Calculated properties

NH<sub>2</sub>NH* on Br-precovered Mo(110), 6.2 Br nm⁻² (slab cell with a surface area of 1.12 nm²) was studied in rev-vdW-DF2, where its shortest bond from adsorbate N to surface Mo equals 2.13 Å, its N-H bond length within the adsorbate equals 1.03 Å and its N-N bond length within the adsorbate equals 1.45 Å.

Within RPBE, the NH<sub>3</sub>/β-Mo<sub>2</sub>N(001) adsorption system, bare surface (non-dissociative adsorption, θ = 0.69 nm⁻²) (remark: the surface is metastable, as it has a lower form) is found to have a shortest bond from adsorbate N to surface Mo of 2.33 Å.